DFT results

When Li10ZnAgCu2 (space group C2) is calculated with optPBE-vdW (remark: doubtful: it includes the strain energy of another functional's geometry), the formation energy is -0.08 eV/atom.
When As₂BaCu₂O₂Sr₃ (space group Pm) is calculated with r2SCAN, the formation energy is -1.61 eV/atom.
When ScInGa2O6 (space group Imm2) is calculated with r2SCAN, the formation energy is -2.45 eV/atom.
When AlIn₂Te₄ (space group I4̄2m) is calculated with r2SCAN (remark: doubtful: it relaxed to a cell whose proportions differ from the given one's by over 8%), the formation energy is -0.42 eV/atom.
We ran HSE06 on SrCo2Ga5 (space group Immm) (remark: doubtful: it includes the strain energy of another functional's geometry) and found that its formation energy is -0.19 eV/atom.
We ran PBEsol on Al₂Ga₃N₃Sb₂ (space group Cm) (remark: doubtful: a reported test of magnetic order or of stability may not show what is said of it) and found that its formation energy is -0.33 eV/atom.
We ran SevenNet-0 (machine-learned potential) on FeNi₃ (space group P6₃/mmc) and found that its formation energy is -0.04 eV/atom.
We ran vdW-DF-C09 on Cd₃N₆Ta₂Zn (space group C2/m) (remark: doubtful: it includes the strain energy of another functional's geometry) and found that its formation energy is -0.62 eV/atom.
When Ga₆La₃Sc₄Y₂ (space group F222) is calculated with r2SCAN, the formation energy is -0.56 eV/atom.
When Au₂La₈Pt (space group C2/m) is calculated with BLYP (remark: doubtful: it includes the strain energy of another functional's geometry), the formation energy is -0.52 eV/atom.
When AlGaSSe (space group P3̄m1) is calculated with r²SCAN+D3(BJ), the formation energy is -0.82 eV/atom.
We ran r2SCAN on CoFeNi₄Pt₃ (space group Cm) and found that its formation energy is -0.16 eV/atom.